DFT results

Task: estimate the DFT-r2SCAN result for Ca2Ag2Zn3 in C2/m (remark: metallic, and in good metals electrons carry most of the heat).
Answer: bulk over shear modulus 2.47, longitudinal sound speed 3.89 km/s, transverse sound speed 2.00 km/s, mean sound speed 2.23 km/s, Debye temperature 243 K and minimum lattice thermal conductivity 0.58 W/(m K)

Q: What does DFT-r2SCAN give for GdBaLiS$_3$ in Cmcm?
A: The mean spins with what they induce (Gd) is 7 μB.